Calculated properties

Within GW (G₀W₀@PBE), ZnSiN2 in P3m1 (+2% biaxial strain in the (0001) plane) is found to have a calculated lowest direct bandgap of 1.748 eV.

hexagonal TiTaN2 in P-6m2 was studied in PBEsol, where its single-crystal elastic constant C13 equals 162.1 GPa, its single-crystal elastic constant C33 equals 657.4 GPa, its single-crystal elastic constant C44 equals 130.9 GPa, its polarization-averaged intraband plasma energy equals 4.490 eV, its free-carrier plasma energy in the ab plane equals 3.515 eV and its c-axis unscreened plasma energy equals 5.981 eV.